First-principles data

crystal; symmetry; case; method; remark; result
gallium nitride; -; interstitial Mo (Mo_i), net spin 3 μB at charge +3 and 2 μB at charge +2; DFT (r2SCAN); such barriers missed their lab check, and real ones can be far lower; "activation barrier for capture of an electron at charge +3, Marcus model 0.14 eV; classical barrier to hole trapping by the defect in charge state +2, from configuration-coordinate curves 0.03 eV; Marcus barrier height for hole trapping at the defect with charge +2 0.03 eV"
zinc-blende Si0.5Ge0.5; -; Cd atom occupying a Si lattice site (CdSi), an ordered alloy, net spin 1 μB at charge -1 and 0 μB at charge -2; DD-r2SCAN; such barriers missed their lab check, and real ones can be far lower; "activation barrier for capture of an electron at charge -1, Marcus model 0.47 eV; Marcus barrier height for hole trapping at the defect with charge -2 0.47 eV"
silicon; -; Pd on a lattice site (PdSi), net spin 1 μB at charge +1 and 0 μB at charge 0; HISS; "the spin is unsure; a lower electronic state was found; other motions may carry the capture; the carrier changes its orbital on the way; such barriers missed their lab check, and real ones can be far lower"; activation barrier for capture of an electron at charge +1, Marcus model 0.66 eV
monoclinic zirconia; No. 14; Si atom occupying a Zr lattice site (SiZr), net spin 1 μB at charge +1 and 0 μB at charge 0, in a metastable form at charge +1; DFT (r2SCAN); "from an extrapolated curve; such barriers missed their lab check, and real ones can be far lower"; activation barrier for capture of an electron at charge +1, Marcus model 1.80 eV
4H-silicon carbide; -; Be atom occupying a Si lattice site (BeSi), on the hexagonal site of Si, net spin 1 μB at charge -1 and 0 μB at charge -2; DFT (r2SCAN); "from an extrapolated curve; such barriers missed their lab check, and real ones can be far lower"; "activation barrier for capture of an electron at charge -1, Marcus model 0.87 eV; Marcus barrier height for hole trapping at the defect with charge -2 0.06 eV"
β-Ga2O3; C2/m; As on O's site, on the O site with 4 Ga neighbours at a mean 2.01 Å, net spin 0 μB at charge +3 and 1 μB at charge +2, in a metastable form at charge +2; hybrid DFT (HSE06); "it has rearranged away from the named sites; one charge is never the lowest (negative U); the host also self-traps holes; from an extrapolated curve; such barriers missed their lab check, and real ones can be far lower"; Marcus barrier height for hole trapping at the defect with charge +2 0.42 eV
beta-silicon nitride; -; N-on-Si antisite (NSi), net spin 1 μB at charge +2 and 0 μB at charge +1; DD-r2SCAN; "a lower electronic state was found; other motions may carry the capture; one vibration describes it poorly; from an extrapolated curve; such barriers missed their lab check, and real ones can be far lower"; activation barrier for capture of an electron at charge +2, Marcus model 2.18 eV
monoclinic hafnium oxide; -; Be atom occupying a Hf lattice site (BeHf), net spin 0 μB at charge 0 and 1 μB at charge -1, in a metastable form at charge -1; HISS; "it has rearranged away from the named sites; the same atoms are lower as another defect; a lower electronic state was found; one charge is never the lowest (negative U); the carrier changes its orbital on the way; one vibration describes it poorly; such barriers missed their lab check, and real ones can be far lower"; activation barrier for capture of an electron at charge 0, Marcus model 0.00 eV
quartz (silica); No. 154; As atom occupying a Si lattice site paired with an O vacancy (AsSi–VO), net spin 0 μB at charge +1 and 1 μB at charge 0, in a metastable form at charge +1; hybrid DFT (HSE06); such barriers missed their lab check, and real ones can be far lower; "activation barrier for capture of an electron at charge +1, Marcus model 0.25 eV; classical barrier to hole trapping by the defect in charge state 0, from configuration-coordinate curves 1.97 eV; Marcus barrier height for hole trapping at the defect with charge 0 0.89 eV"
IGZO; No. 10; Zn-on-Ga antisite paired with an O vacancy (ZnGa–VO), with its cations ordered, on the O site with 2 Ga + 2 Zn neighbours at a mean 1.99 Å, net spin 1 μB at charge 0 and 0 μB at charge -1; hybrid DFT (HSE06); "one charge is never the lowest (negative U); from an extrapolated curve; such barriers missed their lab check, and real ones can be far lower"; "activation barrier for capture of an electron at charge 0, Marcus model 0.19 eV; Marcus barrier height for hole trapping at the defect with charge -1 0.75 eV"
gallium arsenide; -; interstitial Ir (Ir_i), net spin 2 μB at charge +1 and 1 μB at charge 0, in a metastable form at charge +1; HISS; "the spin is unsure; other motions may carry the capture; such barriers missed their lab check, and real ones can be far lower"; activation barrier for capture of an electron at charge +1, Marcus model 0.59 eV
aluminum nitride; -; Si atom occupying a N lattice site (SiN), net spin 2 μB at charge +1 and 1 μB at charge 0; DFT (r2SCAN); such barriers missed their lab check, and real ones can be far lower; "activation barrier for capture of an electron at charge +1, Marcus model 1.98 eV; Marcus barrier height for hole trapping at the defect with charge 0 0.34 eV"